Crystal & Space group & System & Method & Remark & Fermi contact term for ⁶⁹Ga [MHz] & Dipolar hyperfine coupling T(⁶⁹Ga) (A∥ = A_iso + 2T) [MHz] \\
\hline
wurtzite GaN & P63mc & B on Ga's site next to Mn on Ga's site, charge 0, spin 2, about C1 symmetry, nucleus: Ga with 4 N at 1.95 to 1.96 Å, 3.18 Å from the atom with the most spin & r2SCAN on HSE06 geometries & the isotropic part lacks core polarization; in a test radical the isotropic part was over 25% off the all-electron value & 15.5 & 0.71 \\
β-Ga2O3 & C2/m, #12 & In–Mg defect pair (In_Ga–Mg_Ga), charge 0, spin 1/2, on the Ga site with 6 O at a mean 2.00 Å and the Ga site with 6 O at a mean 2.00 Å, about C1 symmetry, nucleus: Ga with 4 O at 1.81 to 1.91 Å, 1.91 Å from the atom with the most spin & r2SCAN on HSE06 geometries & the isotropic part lacks core polarization; in a test radical the isotropic part was over 25% off the all-electron value & -77.1 & 1.96 \\